DFT results

tetragonal Zr₆PdZn in I4/mmm, No. 139
functional: r2SCAN
plasma energy ħω_p: 2.80 eV
Fermi velocity v_F (rms): 3.29 ×10⁵ m/s
ρλ: 22.8 ×10⁻¹⁶ Ω m²
smallest principal plasma frequency: 2.61 eV
largest principal value of ω_p: 2.90 eV
ρ_0λ along the best axis: 20.5 ×10⁻¹⁶ Ω m²

monoclinic Pr₄CuBr₅ in C2/m, No. 12
functional: r²SCAN+rVV10
DOS at E_F: 0.42 per eV per atom

trigonal Sr₂Cu₇Al₁₂ in P-3, No. 147
functional: r2SCAN
optical dielectric constant (real part, 633 nm): -9.8
dielectric loss factor ε″ at 633 nm wavelength: 28

C12H8MnN6O5 in P-1
functional: r²SCAN+rVV10
elastic stiffness constant C11: 87.1 GPa
elastic stiffness constant C12: 21.4 GPa
elastic stiffness constant C13: 35.8 GPa
elastic stiffness constant C22: 42.3 GPa
elastic stiffness constant C23: 29.5 GPa
elastic stiffness constant C33: 59.5 GPa

Y8CoCu2 in C2/m
functional: r2SCAN
elastic stiffness constant C46: 3.9 GPa

Zr2CuAu in Pmma
functional: r2SCAN
atomic volume: 18.8 Å³ per atom

tetragonal Sc₂IrZn in P4/mmm, No. 123
functional: r2SCAN
magnitude of C_Q(Zn): 6.43 MHz
highest nuclear quadrupole resonance frequency of zinc: 1.93 MHz

Ba4PI3 in Cmmm
functional: r²SCAN+rVV10
spectral width of the hyperbolic regime: 0.00 eV
absorptive part ε_2 of the interband dielectric function averaged from 800 to 2500 nm: 5.4

tetragonal HfTa₅Mo₄ in P4/mmm, No. 123
functional: r2SCAN
ε_2^inter(0.5 eV): 103
ε_2^inter(0.75 eV): 77
ε_2^inter(1 eV): 44
ε_2^inter(1.25 eV): 24
ε_2^inter(1.5 eV): 19
ε_2^inter(2 eV): 19

tetragonal Rb₅PdPoO₂ in P4/mmm, No. 123
functional: r²SCAN+rVV10
formation energy: -1.06 eV per atom

monoclinic Ni₂Pt₃O₈ in C2/m, No. 12
functional: r²SCAN+U
EFG V_zz (Ni): 1.79 ×10²¹ V/m²
EFG asymmetry parameter η at the Ni site: 0.29
magnitude of C_Q(Ni): 7.02 MHz
highest nuclear quadrupole resonance frequency of nickel: 3.56 MHz

tetragonal ordered Hf₀.₅ZrTi₀.₅Cu in P4mm, No. 99
functional: r2SCAN
average QTAIM atomic volume of Hf: 19.1 Å3
average QTAIM atomic volume of Zr: 18.7 Å3
average QTAIM atomic volume of Ti: 12.6 Å3
average QTAIM atomic volume of Cu: 19.1 Å3

hexagonal Sn in P6₃/mmc, No. 194
functional: r2SCAN
bare intraband plasma frequency ħω_p: 9.98 eV
lowest principal unscreened plasma frequency: 9.86 eV
lowest bulk plasmon energy: 13.38 eV
plasmonic figure of merit −ε′/ε″ at 633 nm: 1.7
α_s (opaque sample): 12 %
visible light transmittance of a 10 nm film: 9 %

orthorhombic Ti₃Cu₂Zn₃ in Immm, No. 71
functional: r2SCAN
ρλ figure of merit along the worst transport axis: 32.8 ×10⁻¹⁶ Ω m²

tetragonal La₂NiIn₈ in P4/mmm, No. 123
functional: r2SCAN
volume-normalized absorption cross section of a small nanosphere in water (400–700 nm): 15 μm²/μm³
volume-normalized absorption cross section of a small nanosphere in water (700–1350 nm): 4.0 μm²/μm³

C12H14Cl2Te in P-1
functional: r²SCAN+rVV10
formation energy: -0.05 eV per atom